DFT results

## Ba2Cu2TeSe2 in P-1, triclinic
DFT-PBEsol results
remark: doubtful: it relaxed to a cell whose proportions differ from the given one's by over 8%
mean electron effective mass: 0.54 electron masses

## ordered PtSe0.75S0.25 in P-1, triclinic
B3PW91 results
computed band gap: 1.3 eV

## CaZnIn in Pnma, orthorhombic, Cd(In) defect, 1 in 8
GAM results
remark: doubtful: it includes the strain energy of another functional's geometry
substitution energy: 0.1 eV

## SrCu2Sn2 in P-1, triclinic
DFT-r2SCAN results
density of states within about 0.4 eV of the Fermi level: 0.363 states/eV per atom

## SrPtGa3 in Cmcm, orthorhombic, (100) face, 6.3 Å film
r2SCAN+SOC results
computed band gap: 0.0 eV

## Rh5Zn4Si in P4/mmm, tetragonal, (110) face, 6.2 Å film
DFT-HSE06 results
computed band gap: 0.0 eV

## TiAl3N4 in I4/mmm, tetragonal
DFT-r2SCAN results
density of states within about 0.2 eV of the Fermi level: 0.288 states/eV per atom

## Hf2MnIr in Fm-3m, Cu substituting for Ir, 1 in 8
DFT (LDA) results
remark: doubtful: it includes the strain energy of another functional's geometry
substitution energy: 2.0 eV

## Ag3Pd2Sn in C2, monoclinic
PET-MAD-S 1.6 (machine-learned potential) results
formation energy: -0.1 eV per atom

## AlGeP in P3m1, (11-20) surface, 5.9 Å film
TM results
work function: 5.0 eV

## CaRu4Sn6 in I-42m, tetragonal, Bi(Sn) defect (site 1 of 2), 1 in 18
PET-OMAD-S (machine-learned potential) results
substitution energy: 0.6 eV

## Sc2C3N6 in C2/m, monoclinic, neutral Va(Sc) defect, 33-atom cell, from the pure elements
r2SCAN+rVV10 results
formation energy: 10.8 eV

## SrAgCu2Sb2 in P-3m1, trigonal, (10-10) face, 7.6 Å film
HISS results
work function: 5.0 eV

## Ca4La3YIr4Zn4 in C2
DFT-HSE06 results
computed band gap: 0.0 eV

## HP2-silicon disulfide in P2_1/c, monoclinic, Te(Si) defect (site 2 of 3), 1 in 12
DFT-HSE06 results
computed widest gap near the Fermi level: 2.259 eV
computed gap between filled and empty levels: 2.259 eV

## Hf3VS2Se6 in Cm, sheet, 1 layer
r2SCAN+D3(BJ) results
net magnetic moment: 0.1 μB per atom